Calculated properties

- β-Ga₂O₃(2̄01) with a TaB₂ overlayer: r2SCAN specific interfacial energy 0.64 J/m2
- InAs(111)A contacted by Ag(111): r²SCAN+rVV10 with HSE06 band edges (remark: this method failed a lab check: a barrier's change between two metals on one substrate) n-SBH -0.27 eV, p-SBH 0.56 eV